| Compound | Symmetry | Functional | Remark | Highest zone-center phonon [cm⁻¹] |
|---|---|---|---|---|
| HfAl₂SrO₆ | R32 | MACE-MPA-0 (machine-learned potential) | without LO-TO splitting | 776 |